Calculated properties

Q: What does r2SCAN meta-GGA give for hexagonal Al3Pt2La (P6/mmm)?
A: The field gradient Vzz (La) is 13.8 ×10²¹ V/m², the field gradient's asymmetry (La) is 0.00, the quadrupole coupling size (La) is 68.6 MHz, the highest NQR line (La) is 14.7 MHz, the field gradient Vzz (Al) is -2.01 ×10²¹ V/m² and the field gradient's asymmetry (Al) is 0.43.

Q: What does r2SCAN meta-GGA give for tetragonal Tc2RaP2 (I4/mmm)?
A: The field gradient Vzz (Ra) is -31.5 ×10²¹ V/m², the field gradient's asymmetry (Ra) is 0.00, the field gradient Vzz (Tc) is 9.92 ×10²¹ V/m², the field gradient's asymmetry (Tc) is 0.00, the quadrupole coupling size (Tc) is 30.9 MHz and the highest NQR line (Tc) is 5.16 MHz.

Task: estimate the r2SCAN meta-GGA result for orthorhombic PtLi2TeO6 (Pnn2).
Answer: field gradient Vzz (Te) 4.42 ×10²¹ V/m² and field gradient's asymmetry (Te) 0.40

Q: What does r²SCAN+rVV10 give for rhombohedral RuLa7Cl12 (R-3)?
A: The field gradient Vzz (Ru) is -3.18 ×10²¹ V/m², the field gradient's asymmetry (Ru) is 0.00, the quadrupole coupling size (Ru) is 35.4 MHz and the highest NQR line (Ru) is 10.6 MHz.

Q: What does r²SCAN+U+rVV10 give for triclinic MoCsH2Cl8 (P-1)?
A: The field gradient Vzz (Cs) is -2.39 ×10²¹ V/m², the field gradient's asymmetry (Cs) is 0.30, the quadrupole coupling size (Cs) is 0.198 MHz, the highest NQR line (Cs) is 0.042 MHz, the field gradient Vzz (Mo) is 12.3 ×10²¹ V/m² and the field gradient's asymmetry (Mo) is 0.60.

Task: estimate the r2SCAN meta-GGA result for tetragonal In2HgY (P4/mmm).
Answer: field gradient Vzz (Y) 0.31 ×10²¹ V/m², field gradient's asymmetry (Y) 0.00, field gradient Vzz (In) 13.5 ×10²¹ V/m², field gradient's asymmetry (In) 0.24, quadrupole coupling size (In) 251 MHz and highest NQR line (In) 41.7 MHz

Q: What does r2SCAN meta-GGA give for monoclinic Pd8Ti2Y (C2/m)?
A: The field gradient Vzz (Y) is 2.64 ×10²¹ V/m², the field gradient's asymmetry (Y) is 0.71, the field gradient Vzz (Ti) is -0.73 ×10²¹ V/m², the field gradient's asymmetry (Ti) is 0.60, the quadrupole coupling size (Ti) is 4.39 MHz and the highest NQR line (Ti) is 0.905 MHz.

Task: estimate the r2SCAN meta-GGA result for tetragonal CaCsH2F (P4/mmm).
Answer: field gradient Vzz (Cs) 0.065 ×10²¹ V/m², field gradient's asymmetry (Cs) 0.00, quadrupole coupling size (Cs) 0.0054 MHz, highest NQR line (Cs) 0.0012 MHz, field gradient Vzz (Ca) -1.66 ×10²¹ V/m² and field gradient's asymmetry (Ca) 0.00

Q: What does r2SCAN meta-GGA give for tetragonal TlRe2Hf3 (P4/mmm)?
A: The field gradient Vzz (Re) is 16.6 ×10²¹ V/m², the field gradient's asymmetry (Re) is 0.00, the quadrupole coupling size (Re) is 779 MHz, the highest NQR line (Re) is 234 MHz, the field gradient Vzz (Tl) is -4.48 ×10²¹ V/m² and the field gradient's asymmetry (Tl) is 0.00.

Task: estimate the r2SCAN meta-GGA result for tetragonal La4Si2Sb (I-42d).
Answer: field gradient Vzz (Sb) 7.18 ×10²¹ V/m², field gradient's asymmetry (Sb) 0.00, quadrupole coupling size (Sb) 94.3 MHz and highest NQR line (Sb) 28.3 MHz

Task: estimate the r²SCAN+U result for monoclinic FeCuAgO4 (C2/m).
Answer: field gradient Vzz (Ag) 4.59 ×10²¹ V/m², field gradient's asymmetry (Ag) 0.56, field gradient Vzz (Fe) -6.62 ×10²¹ V/m² and field gradient's asymmetry (Fe) 0.75

Q: What does r2SCAN meta-GGA give for MgTi4Zn5 (P4/mmm)?
A: The field gradient Vzz (Mg) is 0.43 ×10²¹ V/m², the field gradient's asymmetry (Mg) is 0.00, the quadrupole coupling size (Mg) is 2.07 MHz and the highest NQR line (Mg) is 0.622 MHz.